Calculations on a (100)-oriented surface of MgNiO₃ in Pnma, orthorhombic (10.2 Å thick layer) with HSEsol yield a computed Eg of 1.15 eV.